Computed values

## rutile GeO2 (space group P42/mnm), vanadium (V, which isn't a vacancy) on Ge's site, with the pure elements as reservoirs
rev-vdW-DF2 with HSE06 band edges results
remark: not checked against measurements
energy of defect formation with the Fermi level at the gap centre: -2.15 eV
preferred defect charge q with the electron chemical potential at mid-gap: 0.00 e

## rutile (TiO₂), Ir_Ti defect, charge +3, spin 1, about D2h symmetry, nucleus: Ti with 6 O at 1.84 to 2.10 Å, 3.08 Å from the atom with the most spin, mean of 2 alike
hybrid DFT (HSE06) results
remark: the ground state is unsure
spin density integrated over the atom's Voronoi cell: -0.001 electrons
Ns↑ − Ns↓ in the atom's PAW sphere: 0.002 electrons
spin-up minus spin-down p occupation in the atom's PAW sphere: 0.005 electrons
d contribution to the site's PAW-sphere spin magnetisation: -0.007 electrons

## clean (1̄11) face of HfO₂ in the monoclinic phase, Cl atom (in C2H6ClSi; bonded to Si, and to Hf of the surface) of reacted SiMe2Cl2 (split into C2H6ClSi (on Hf and O) and Cl (on Hf)), coverage 0.76 × 10¹⁴ cm⁻²
PBEsol ΔSCF on r2SCAN+rVV10 geometries results
remark: not checked against measurements; other products may be lower
core-level Cl 2p3/2 binding-energy shift (relative to Cl bonded to Si in gaseous SiMe2Cl2): -0.59 eV

## single Rh atom adsorbed on Fe(100)
r2SCAN+rVV10 results
remark: this method missed its lab check on barriers
lowest hopping diffusion barrier: 1.454 eV
surface exchange barrier: 1.307 eV

## orthorhombic Si₂CN₄ (space group Aea2), Sn_C defect, μ_Sn − μ_Sn(elemental) = 0 eV, μ_C − μ_C(elemental) = 0 eV
r2SCAN with HSE06 band edges results
remark: the host itself is unstable; the chemical potentials are unsure; not converged with the cell's size; not checked against measurements
charge-state +2 formation energy (EF at the VB maximum): 2.90 eV
charge-state 0 formation energy (EF at the VB maximum): 4.31 eV
charge-state -1 formation energy (EF at the VB maximum): 7.08 eV
charge-state -2 formation energy (EF at the VB maximum): 10.60 eV
energy of defect formation with the Fermi level at the gap centre: 4.19 eV

## amorphous oxide of Ga and Zn in the atomic ratio 1:5, Ga atom (neighbours O at 1.79, 1.86 and 1.90 Å; H at 1.59 Å; nearest metal Zn at 3.00 Å; 1.59 Å from the defect) at an O vacancy holding one H (charge -1; as H on metal; the missing O was bonded to 1 Ga and 3 Zn; nearest metals Ga at 1.7 Å, Zn at 1.8 Å, Zn at 2.3 Å, Zn at 2.6 Å and Zn at 3.1 Å)
LAK ΔSCF on r2SCAN geometries results
remark: not checked against measurements; a learned potential made the glass; it may ionize in a larger cell; metals trap two of the electrons, and in HSE06 such forms are almost never as stable as charge +1; without the cell's charged background, about 0.2 eV higher per unit of positive charge
gallium 2p core-level binding energy minus its mean value in the film without defects: -0.14 eV

## Si(110), with one H on each top Si atom, O atom (bonded to 2 Si of the surface) of reacted N2O (split into N2 (with no bond to the surface) and O (on Si)), coverage 0.80 per nm²
PBEsol ΔSCF on r2SCAN+rVV10 geometries results
remark: not checked against measurements; other products may be lower
EB(O 1s) − EB(O 1s, O bonded to N in N₂O gas): -5.82 eV

## bare (110) face of W, one impact of a neutral 75 eV Ar atom, normally incident on a substrate at 0 K, aimed 0.1 Å off the center of the widest hollow among the outermost atoms, along a line 1.57 and 1.73 Å from two top-layer tungsten atoms, depths from the outermost substrate atom, negative on the vacuum side
r2SCAN molecular dynamics results
remark: one trajectory, not a mean
nearest-neighbor distance dNN of the projectile at 319.7 fs: 4.44 Å

## conversion of adsorbed H₂ and Br into adsorbed HBr and H on Si-terminated HfSi(210) (axes b < c < a)
harmonic transition-state theory on RPBE//rev-vdW-DF2 results
remark: probably too high; no saddle, and the path may rise further
lg(kf/s⁻¹) at 200 °C, site-normalised, unit coverages: -7.1
lg(kf/s⁻¹) at 300 °C, site-normalised, unit coverages: -3.4
lg(kf/s⁻¹) at 400 °C, site-normalised, unit coverages: -0.8
log10(k_rev/s⁻¹) at 300 °C, per site at unit coverages: 8.8

## Mo deposition on an Mo(110) substrate by thermal ALD with sequential exposures to Mo(CH₂CHCH₂)₄ and then H₂O, doses: 10 Pa for 2 s then 100 Pa for 10 s, with 5 s purges
a mean-field microkinetic model on r2SCAN+rVV10//rev-vdW-DF2 (worse than guessing on published processes) results
remark: this model missed its lab check; the precursor already loosens a ligand as it lands; the model has no sink for the precursor's carbon, so any that stays limits growth; saturation is unsure, as dense layers rebuild the surface; self-limited growth, with solid MoC favoured
net Mo growth per cycle at 400 °C: 0.26 atoms/nm²

## vacant C site near the interface of SiO₂ on 4H-SiC(112̄0), 2.3 Å into the 4H-SiC from interface 1, at a site bonded to 4 Si, Fermi level at the VBM of 4H-SiC, against graphite
hybrid DFT (HSE06) results
remark: one site in one model; the carrier is trapped on other atoms nearby; involves a charge that breaks a bond of the interface's own; not checked against measurements
formation energy, charge state +1: 1.78 eV
formation energy, charge state 0: 3.09 eV

## GaSb(110) clean surface, reaction Zn(C2H5)2(g) → ZnC2H5* + C2H5* (dissociative adsorption; ZnC2H5 goes to the Sb atom and C2H5 to the Ga atom) at two bonded surface atoms (bare Ga and bare Sb), 1.58 nm² surface cell
transition-state theory on r2SCAN+rVV10 results
remark: this method missed its lab check on barriers
log10 of the rate constant in s⁻¹ from the adsorbed state at 400 °C: 11.3
log10 of the rate constant in s⁻¹ from the adsorbed state at 550 °C: 11.5
log10 of the rate constant in s⁻¹ from the adsorbed state at 700 °C: 11.6